formula, space group, method, remark, result, measured
Cs3Rh2Cl9, R3m, PBE, -, magnetic moment 0.0 μB per atom, -
Rb2ReI6, I4/m, r2SCAN+rVV10, -, volume 40 Å³ per atom, -
CoO(OH), Pnnm, r2SCAN, -, formation energy -1.2 eV per atom, -
Cs3LiPb4, P-4m2, PBE, -, formation energy -0.2 eV per atom, -
CsGdS2, P63/mmc, PBE, -, density 4.89 g/cm³; energy above competing phases -133 meV/atom; cohesive energy 4.48 eV/atom, -
RuPd2, P4/nmm, PBE, -, formation energy 0.0 eV per atom, -
MnRuF8, C2221, r2SCAN+U, the magnetic order is undecided, largest atomic moment 3.10 μB; magnetisation 0.08 T; lead of parallel spins over the best other order -36 meV per magnetic atom, -
PdPt2I6, P21/c, r2SCAN+rVV10, -, density 7.04 g/cm³; cohesive energy 3.00 eV/atom, -
LiBC2, C2/m, r2SCAN, -, bulk modulus 148 GPa, -
FePO4, C222, r2SCAN, -, formation energy -2.1 eV per atom, "FePO4 (heterosite, Pnma): formation enthalpy -299.6 kcal/mol, or -2.165 eV/atom"
Pr3Ta2N6, I4/mmm, r2SCAN, -, density 8.81 g/cm³; energy above competing phases -95 meV/atom; states at Fermi level 0.15 per eV per atom, -
LuCu3S3, R-3, PBE, -, magnetic moment 0.0 μB per atom, -
PdGa5, I4/mcm, PBE, -, bulk modulus 71 GPa, -
V4NiP, P4/mcc, r2SCAN, -, largest atomic moment 0.39 μB; magnetisation 0.30 T; size of the spin polarisation at Fermi level 20 %; lead of parallel spins over the best other order 3 meV per magnetic atom, -
MnPtSb, F-43m, PBE, -, density 10.20 g/cm³; energy above competing phases 61 meV/atom; cohesive energy 4.38 eV/atom; states at Fermi level 0.32 per eV per atom, "density 10.38 g/cm³ (C1b, slowly cooled from 850 C, ordered)"
TaWB2O8, I-4m2, r2SCAN, -, bulk modulus 287 GPa, -